Calculated properties

- triclinic SbAsN₂O₂ (space group P1): PBE0 enthalpy of mixing ΔH_mix from the Cc end members SbNO and AsNO -8.895 meV per atom